Simulation summary

Calculations on a phosphorus–vacancy defect pair (P_Si–V_Si) in 3C-SiC (F4̄3m, cubic) (3C host, defect with charge 0 and Cs point-group symmetry) with PBEsol at r²SCAN's lattice (remark: the ground state's spin is unsure) yield a defect bond length d_P-C (shortest) of 1.756 Å.